Calculations on diffusion of Al-site In via Al vacancies in wurtzite aluminium nitride (3- charge state) with RPA+ on r²SCAN's orbitals (remark: this method missed its lab check) yield a migration energy within the (0 0 1) plane of 2.35 eV.
With r2SCAN, we obtain for diffusion of Ga-site Sn via Ga vacancies in zinc blende gallium monoarsenide (2- charge state) (remark: this method missed its lab check) a 3D migration barrier of 2.17 eV.
Calculations on Ru migration by the interstitial mechanism in C (Fd-3m) (diamond-cubic, charge 0, unpaired electrons: 2) with r2SCAN (remark: If the spin changes on the way, to 0 unpaired electrons, the barrier in r2SCAN could be as low as 4.01 eV; If the spin changes on the way, to 0 unpaired electrons, the barrier in HSE06 could be as low as 3.85 eV) yield a 3D migration barrier of 4.20 eV.
Calculations on N migration by the interstitial mechanism in ZnTe (zinc-blende, charge -1) with r2SCAN (remark: The final single points moved r2SCAN's barrier by +0.13 eV, so it depends on the k-points, or on which electronic state a run finds; this method missed its lab check) yield a 3D migration barrier of 0.80 eV.
Calculations on interstitial Au diffusion in zinc blende ZnS (1+ charge state) with CCSD(T) embedded in RPA+ (remark: this method missed its lab check) yield a 3D migration barrier of 0.65 eV.
Calculations on interstitial Cl diffusion in zinc blende boron monoarsenide (1- charge state) with RPA+ on HSE06's orbitals (remark: this method missed its lab check) yield a 3D migration barrier of 1.72 eV.
Calculations on diffusion of O-site N via O vacancies in wurtzite beryllium monoxide (1- charge state) with HSE06 (remark: At the highest saddle the closed shell isn't the lowest electronic state; this method missed its lab check) yield a migration energy within the (0 0 1) plane of 5.39 eV.
With r2SCAN, we obtain for diffusion of In-site B via In vacancies in bixbyite indium sesquioxide (#206) (3- charge state) a 3D migration barrier of 2.27 eV and an energy of the highest saddle point for an impurity jump of 2.06 eV.
Calculations on diffusion of Zn-site Ga via Zn vacancies in zinc blende ZnSe (1- charge state) with CCSD(T) embedded in RPA+ (remark: this method missed its lab check) yield a 3D migration barrier of 1.69 eV.
With HSE06, we obtain for interstitial Ag diffusion in anatase titanium(IV) oxide (2+ charge state, unpaired electrons: 1) (remark: this method missed its lab check) a 3D migration barrier of 1.02 eV.
Calculations on vacancy-mediated O self-diffusion in 6H-IrSrO3 (#15) (path: the easiest) with r²SCAN on a learned potential's paths yield a diffusion barrier of 1.82 eV.
Calculations on interstitial vanadium diffusion in rhombohedral lithium metatantalate (#161) (2+ charge state, unpaired electrons: 3) with r2SCAN yield a 3D migration barrier of 2.56 eV.